Computed values

Q: What does RPBE give for NpGe2Si (111) (#123)?
A: The energy of hydrogen adsorption with the revised Perdew–Burke–Ernzerhof (RPBE) functional is -0.04 eV, the RPBE adsorption energy of CO is -0.67 eV and the ΔE_H* − ΔE_CO* from RPBE is 0.63 eV.